First-principles data

Crystal	Case	Theory	Remark	Stable charge state across the Si0.5Ge0.5 band gap [e]
germanium vacancy close to the interface between SiO2 and Si0.5Ge0.5(001) strained to the Si lattice constant	2.0 Å deep in Si0.5Ge0.5 from interface 2, site coordinated by 1 Ge and 3 Si	DFT-HSE06	one site in one model; shallow levels aren't counted; the defect moves or rebonds away from this site; includes a wider rearrangement of the stack	0.00